First-principles data

Q: What does PBEsol give for AlCuHg2Te4 (Pmn2_1) (under uniaxial strain of -2% in the [100] direction)?
A: The volume is 30.2 A^3/atom.

Q: What does PBEsol give for AlMnSi (P4/nmm)?
A: The M_orb for the most magnetic atomic species is 0.017 μ_B, the isotropic Poisson ratio (VRH) is 0.298, the vL (polycrystal) is 7.414 km s⁻¹, the isotropic aggregate VS is 3.976 km s⁻¹ and the Debye characteristic temperature from elastic data is 553.1 K.

Q: What does AM05 give for CoRuSi4 (R-3m) (under 5 GPa)?
A: The density of electronic states g(E) within roughly 0.4 eV on either side of the Fermi level is 0.387 states/eV per atom.

Task: estimate the TM result for PtNi2Cu3 (Amm2).
Answer: density of electronic states g(E) within roughly 0.2 eV on either side of the Fermi level 0.717 states/eV per atom